Calculated properties

Crystal; Symmetry; Case; Method; Formation energy from the elements [eV atom⁻¹]
N2 Ta1 Ti1; I41/amd; alloy with an ordered atomic arrangement; r2SCAN meta-GGA; -1.5